Simulation summary

## Be$_{2}$Zn$_{3}$CdSe$_{2}$Te$_{4}$ (#5), under uniaxial strain of +2% in the [100] direction
DFT-r2SCAN results
remark: without LO-TO splitting
highest zone-center phonon frequency: 453 cm-1